According to r2SCAN+D3(BJ), orthorhombic Sn5ZnO6 (Pmm2, orthorhombic) (-1% uniaxial strain along [010]) has a cell parameter a of 3.827 Å, a unit-cell parameter b of 11.31 Å, a c-axis lattice parameter of 4.745 Å, a ρ of 6.102 g/cc, an average nearest-neighbor distance ⟨dNN⟩ of 2.132 Å and a d_min(Zn–first shell) of 1.987 Å. According to GGA-PBE, trigonal InAl2P3 (P3m1, trigonal) (at 4 GPa) has a cell parameter a of 3.930 Å, a c-axis lattice parameter of 9.653 Å, a ρ of 3.366 g/cc, an average nearest-neighbor distance ⟨dNN⟩ of 2.370 Å, a d_min(Al–first shell) of 2.330 Å and a first-shell Al bond distance (max.) of 2.383 Å. At the GGA-PBEsol level, trigonal CrTiNbN3 (P3m1, trigonal) (-1% biaxial strain in the (11-20) plane) shows a cell parameter a of 2.989 Å, a c-axis lattice parameter of 7.152 Å, a ρ of 6.989 g/cc, an average nearest-neighbor distance ⟨dNN⟩ of 2.066 Å, a d_min(N–first shell) of 2.031 Å and a first-shell N bond distance (max.) of 2.181 Å. According to rev-vdW-DF2, trigonal ScGe2SbTe5 (P3m1, trigonal) (+1.5% biaxial strain in the (0001) plane) has a cell parameter a of 4.277 Å, a c-axis lattice parameter of 16.85 Å, a ρ of 5.907 g/cc, an average nearest-neighbor distance ⟨dNN⟩ of 2.947 Å, a d_min(Ge–first shell) of 2.926 Å and a first-shell Ge bond distance (max.) of 3.119 Å. When FeSn2 (CuAl2 type (C16), I4/mcm) is measured, a = 6.52, c = 5.31 Å. At the GGA-PBEsol level, CuAl2-type FeSn2 (spins alternating (001) planes) shows a cell parameter a of 6.295 Å, a c-axis lattice parameter of 5.381 Å, a ρ of 9.134 g/cc and an average nearest-neighbor distance ⟨dNN⟩ of 2.700 Å. At the GGA-PBEsol level, rhombohedral BiRuO3 (R3c, rhombohedral) (+1% biaxial strain in the (0001) plane) shows a cell parameter a of 5.792 Å, a c-axis lattice parameter of 12.28 Å, a ρ of 9.996 g/cc, an average nearest-neighbor distance ⟨dNN⟩ of 2.109 Å, a d_min(Bi–first shell) of 2.373 Å and a first-shell Bi bond distance (max.) of 2.445 Å. According to PBE+U, hexagonal Ba3VRh2O9 (P6_3/mmc, hexagonal) has a cell parameter a of 5.713 Å and a c-axis lattice parameter of 14.25 Å. At the GGA-PBE level, tetragonal ScGa2AlN4 (P4mm, tetragonal) shows a cell parameter a of 3.067 Å, a c-axis lattice parameter of 8.500 Å, a ρ of 5.555 g/cc and an average nearest-neighbor distance ⟨dNN⟩ of 2.061 Å. At the GGA-PBE level, SrSnNbTiO6 (F-43m) shows a cell parameter a of 8.011 Å, a ρ of 5.725 g/cc, an average nearest-neighbor distance ⟨dNN⟩ of 2.163 Å, a d_min(Sn–first shell) of 2.832 Å and a first-shell Sn bond distance (max.) of 2.832 Å. At the PBE+U level, monoclinic RbK7Co2O6 (C2/m, monoclinic) shows a cell parameter a of 11.82 Å, a unit-cell parameter b of 5.097 Å, a c-axis lattice parameter of 11.73 Å and a β angle of the conventional unit cell of 93.00 degrees. According to GGA-PBE, RuCoAl2 (P4/mmm) has a cell parameter a of 2.940 Å, a c-axis lattice parameter of 5.853 Å, a ρ of 7.021 g/cc and an average nearest-neighbor distance ⟨dNN⟩ of 2.530 Å. According to PBE+U, RbTbVO4 (Pbcm) has a cell parameter a of 12.99 Å, a unit-cell parameter b of 5.623 Å and a c-axis lattice parameter of 5.545 Å. According to GGA-PBEsol, tetragonal HfCrFe2 (P4/mmm, tetragonal) (-3.6% uniaxial strain along [001]) has a cell parameter a of 2.836 Å, a c-axis lattice parameter of 6.231 Å, a ρ of 11.33 g/cc, an average nearest-neighbor distance ⟨dNN⟩ of 2.462 Å, a d_min(Hf–first shell) of 2.726 Å and a first-shell Hf bond distance (max.) of 2.836 Å. According to GGA-PBEsol, tetragonal Pb4SnSe5 (I4/mmm, tetragonal) (+3% biaxial strain in the (001) plane) has a cell parameter a of 4.421 Å, a c-axis lattice parameter of 30.23 Å, a ρ of 7.543 g/cc, an average nearest-neighbor distance ⟨dNN⟩ of 3.004 Å, a d_min(Pb–first shell) of 3.007 Å and a first-shell Pb bond distance (max.) of 3.127 Å. When GaAs (zincblende, F-43m) at ambient pressure is measured, the density is 5.32 g/cm³ (300 K). At the GGA-PBEsol level, SC16 GaAs (at 1 GPa) shows a cell parameter a of 6.896 Å, a ρ of 5.859 g/cc, an average nearest-neighbor distance ⟨dNN⟩ of 2.422 Å, a d_min(As–first shell) of 2.422 Å, a first-shell As bond distance (max.) of 2.485 Å and a change in cell volume of -1.425 %. In experiments on SnO2 (cassiterite, P42/mnm), the density is 6.99 g/cm³ (pure material). According to PBE+D3(BJ), hexagonal SnO2 (P6_3mc, hexagonal) has a cell parameter a of 3.232 Å, a c-axis lattice parameter of 8.804 Å, a ρ of 6.285 g/cc, an average nearest-neighbor distance ⟨dNN⟩ of 2.117 Å, a d_min(Sn–first shell) of 2.115 Å and a first-shell Sn bond distance (max.) of 2.121 Å. According to GGA-PBEsol, tetragonal SnGeO4 (I4_1md, tetragonal) (+3% biaxial strain in the (001) plane) has a cell parameter a of 6.723 Å, a c-axis lattice parameter of 6.004 Å, a ρ of 6.250 g/cc, an average nearest-neighbor distance ⟨dNN⟩ of 1.915 Å, a d_min(Sn–first shell) of 2.046 Å and a first-shell Sn bond distance (max.) of 2.094 Å. According to GGA-PBEsol, CdSnPSb (R3m) (at 6 GPa) has a cell parameter a of 4.222 Å, a c-axis lattice parameter of 21.09 Å, a ρ of 5.875 g/cc, an average nearest-neighbor distance ⟨dNN⟩ of 2.536 Å, a d_min(P–first shell) of 2.461 Å and a first-shell P bond distance (max.) of 2.579 Å. In the lab, unstrained AgO (P21/c) shows a density of 7.5 g/cm³ (298 K). At the GGA-PBEsol level, tetragonal AgO (P4_2/mmc, tetragonal) (-0.8% biaxial strain in the (001) plane) shows a cell parameter a of 3.201 Å, a c-axis lattice parameter of 5.524 Å, a ρ of 7.269 g/cc, an average nearest-neighbor distance ⟨dNN⟩ of 2.114 Å, a d_min(O–first shell) of 2.114 Å and a first-shell O bond distance (max.) of 2.114 Å. According to GGA-PBEsol, monoclinic TiPtIr2Si4 (Pm, monoclinic) (-1.5% uniaxial strain along [001]) has a cell parameter a of 5.432 Å, a unit-cell parameter b of 3.601 Å, a c-axis lattice parameter of 6.020 Å, a ρ of 10.43 g/cc, an average nearest-neighbor distance ⟨dNN⟩ of 2.422 Å and a d_min(Ir–first shell) of 2.360 Å. According to PBE+D3(BJ), VMn3O8 (R-3m) (+2.25% uniaxial strain along [11-20]) has a cell parameter a of 5.788 Å, a c-axis lattice parameter of 13.52 Å, a ρ of 4.306 g/cc, an average nearest-neighbor distance ⟨dNN⟩ of 1.914 Å, a d_min(V–first shell) of 1.916 Å and a first-shell V bond distance (max.) of 1.943 Å. At the GGA-PBE level, cubic V3Cr12Ni8B6 (Fm-3m, cubic) shows a cell parameter a of 10.64 Å. At the GGA-PBE level, MnFe2CoNi8 (P4/mmm) (-1.5% uniaxial strain along [001]) shows a cell parameter a of 3.563 Å, a c-axis lattice parameter of 10.53 Å, a ρ of 8.632 g/cc, an average nearest-neighbor distance ⟨dNN⟩ of 2.488 Å, a d_min(Fe–first shell) of 2.480 Å and a first-shell Fe bond distance (max.) of 2.519 Å. According to GGA-PBEsol, Cr3GaO (Pm-3m) has a cell parameter a of 3.784 Å, a ρ of 7.407 g/cc, an average nearest-neighbor distance ⟨dNN⟩ of 2.049 Å, a d_min(O–first shell) of 1.892 Å and a first-shell O bond distance (max.) of 1.892 Å.